{"formula": "CsRb3Se6", "sg": "Cm", "xc": "DFT (PBEsol)", "mean distance from Rb to its 7 nearest neighbours [Å]": 3.505, "mean distance from Cs to its 7 nearest neighbours [Å]": 3.566}